Simulation summary

Sr$_{2}$P$_{2}$O$_{7}$ (1 1 0) (C2/m, #12), 5.7 Å slab
functional: DFT (r2SCAN)
surface energy per unit area: 0.71 J m-2

Sn3Ge5C2 (Imm2), (100) surface, 7.7 Å film
functional: hybrid DFT (HSE06)
remark: doubtful: it includes the strain energy of another functional's geometry
surface energy per unit area: 0.70 J m-2